DFT results

Calculations on Fe5IrPt2 [I4/mmm] with r²SCAN yield a formation energy of -0.20 eV/atom. Calculations on Sr2Pd7Al12 [P-6, #174] with r²SCAN yield a resistivity times mean free path along worst axis of 34.8 ×10⁻¹⁶ Ω m². With r²SCAN, we obtain for Hf2NbMn [P4/mmm, #123] a states at Fermi level with spin-orbit coupling of 1.14 per eV per atom and a cohesive energy with spin-orbit coupling of 5.38 eV/atom. Calculations on Sr5Sb4 [Cmce, #64] with r2SCAN+rVV10 yield a nearest neighbours (Sb–Sb) of 2.89 Å and a nearest neighbours (Sr–Sb) of 3.31 Å.